According to PET-OMat-S (machine-learned potential), tetragonal Al3NAs2 (I-4m2) has a B0 of 91 GPa.